Computed values

Crystal	Space group	Method	Computed min. direct gap [eV]	Computed band gap including spin-orbit coupling [eV]
CuBC4N4	#215	HSE06	4.99	4.76